We ran TASK on a complex of a Si vacancy and 2 added H near the a-SiO2/a-InGaZnO4 interface (in the amorphous SiO2, 1.8 Å away from interface 1) (remark: one site in one model; shallow levels aren't counted; includes a wider rearrangement of the stack) and found that its most stable defect charge state with the Fermi energy at the amorphous InGaZnO4 valence-band edge is 2 e and its stable charge state at the CBM of amorphous InGaZnO4 is -2 e.
We ran HISS on an Al vacancy near the interface of amorphous Al2O3 on amorphous InGaZnO4 (1.8 Å into the amorphous Al2O3 from interface 1) (remark: one site in one model; shallow levels aren't counted; includes a wider rearrangement of the stack) and found that its most stable defect charge state with the Fermi energy at the amorphous InGaZnO4 valence-band edge is 0.00 e and its stable charge state at the CBM of amorphous InGaZnO4 is -3 e.